First-principles data

## hexagonal GaN, calcium-for-gallium substitution, charge +1, spin 1, about Cs symmetry, nucleus: Ga with 4 N at 1.91 to 1.98 Å, 1.98 Å from the atom with the most spin, mean of 2 alike
HSE06 results
remark: the isotropic part lacks core polarization
principal ⁶⁹Ga hyperfine value (smallest in size): -41.1 MHz
principal ⁶⁹Ga hyperfine value (middle in size): -43.0 MHz
principal ⁶⁹Ga hyperfine value (largest in size): -44.7 MHz